Computed values

formula & space group & system & theory & remark & result \\
\hline
GaAlP2 & P3m1 & +1.6% uniaxial strain along [0001] & GFN1-xTB (tight binding) & - & cell volume per atom 22.1 Å3/atom \\
GaBP$_2$ & P3m1 & biaxially strained by +2% in the (0001) plane, cell otherwise fixed & LDA & - & theoretical minimum direct band gap 0.886 eV \\
YLuO$_3$ (yttrium lutetium oxide) & P3m1 & (0001) in-plane biaxial strain of +3.6% & GW (G0W0@PBE) & doubtful: the result may have an error that comes from the set-up or the analysis & theoretical minimum direct band gap 5.050 eV \\
Ba$_2$SnNbO$_6$ (barium tin niobium oxide) & P4/mmm & - & SevenNet-l3i5 (machine-learned potential) & - & shear modulus (VRH average) 72.73 GPa; Hill-averaged Young's modulus 179.9 GPa; elastic stiffness constant C$_{11}$ 211.3 GPa; elastic stiffness constant C$_{12}$ 71.32 GPa; elastic stiffness constant C$_{13}$ 54.23 GPa; elastic stiffness constant C$_{33}$ 242.6 GPa \\